{"compound": "orthorhombic MgAgZn2Se4", "space_group": "Ama2, orthorhombic", "method": "SevenNet-l3i5 (machine-learned potential)", "formation energy per atom [eV atom⁻¹]": -0.60}
{"compound": "Pt2Cu7", "space_group": "P-31m", "method": "SevenNet-l3i5 (machine-learned potential)", "formation energy per atom [eV atom⁻¹]": -0.09}
{"compound": "Y3In2N5", "space_group": "Immm", "method": "HSE03", "computed E_g^dir [eV]": 1.624}
{"compound": "cubic TlVBr6", "space_group": "F-43m, cubic", "method": "TASK", "electron effective mass [m0]": 1.90}
{"compound": "Co3Ni", "space_group": "P-6m2", "system": "+1% biaxial strain in the (0001) plane, other dimensions held", "method": "rSCAN", "magnetic moment per atom [μB/atom]": 1.48}
{"compound": "trigonal HfTiVTe6", "space_group": "P3m1, trigonal", "method": "rev-vdW-DF2", "mean atomic volume [A^3/atom]": 27.0}
{"compound": "tetragonal Ti4CrN4", "space_group": "I4/m, tetragonal", "method": "CHGNet 0.3.0 (machine-learned potential)", "mean atomic volume [A^3/atom]": 10.3}
{"compound": "rhombohedral Zr2AuGa3", "space_group": "R-3m, rhombohedral", "method": "r²SCAN", "electronic density of states near the Fermi level (within about 0.2 eV) [states/eV per atom]": 0.488}